Calculations on an isolated slab with 8 metal-atom layers built from bulk ferroelectric Pca21 ZrO2 in the (011) orientation (polar axis along c, 1 HF adsorbed on each surface per 38 Å² cell) with r²SCAN+rVV10 (remark: not checked against measurements; it may have no barrier to the lower form; only metastable) yield a mean metal–ligand bond distance ⟨d⟩ in metal layer 7 numbered from the positive polar face of 2.136 angstrom and a mean metal–ligand bond distance ⟨d⟩ in metal layer 8 numbered from the positive polar face of 2.094 angstrom.

With r²SCAN+rVV10, we obtain for a T-phase (P42/nmc) Hf0.5Zr0.5O2 (101) film with 8 layers of metal ions and vacuum on both sides (indexed on a 3.6 × 3.6 × 5.2 Å cell, Hf and Zr in alternate planes, in-plane lattice relaxed, with areas as cut, bare) (remark: not checked against measurements) an average bond length in cation layer 7 from the surface with the higher vacuum level of 2.153 angstrom and an average bond length in cation layer 8 from the surface with the higher vacuum level of 2.163 angstrom.